| Formula | Symmetry | Case | Theory | Remark | Conduction band minimum below the vacuum level [eV] |
|---|---|---|---|---|---|
| Ac1 Cl1 S1 | F-43m | (110) slab, 12.3 Å thick film | HISS | - | 1.36 |
| Br1 F2 Rb1 | R-3m | (11-20) slab, 9.1 Å thick film | r2SCAN meta-GGA | - | 3.02 |
| Al2 In2 S3 Se1 | - | 2D sheet | HSE06@PBE | doubtful | 3.73 |
| Ga1 H1 Si1 Sr1 | P3m1 | (11-20) slab, 8.3 Å thick film | r2SCAN meta-GGA | - | 3.31 |
| Ba1 Ir1 O6 Pt1 | P312 | (11-20) slab, 10.6 Å thick film | DFT (PBEsol) | - | 5.46 |
| double perovskite La2FeCoO6 | R-3 | (11-20) slab, 10.9 Å thick film | r2SCAN meta-GGA | - | 4.32 |
| Al2PSb | I-42d | (110) surface, 4.1 Å film | r2SCAN meta-GGA | - | 3.63 |
| Ge2 Si3 Sn1 | Cm | (010) slab, H-terminated 8.0 Å slab | sX-LDA | - | 3.52 |
| Na2 O3 Ti1 | - | (001) surface slab, about 8 Å thick, with potassium in place of the outermost sodium | HSE06 hybrid DFT | - | 0.69 |
| Hg1 Te2 Zn1 | Pna21 | (100) slab, 11.5 Å thick film | r2SCAN meta-GGA | - | 4.02 |
| Cu2 Se4 Sn1 Tl2 | Fmm2 | (110) slab, 4.0 Å thick film | DFT (PBEsol) | - | 4.32 |
| Hf2 S4 Se2 Ti1 | - | neutral Se on the S site (Se(S)) (next to 2 Hf and 1 Ti) in a sheet, 27 atoms per supercell | DFT-LDA | - | 5.71 |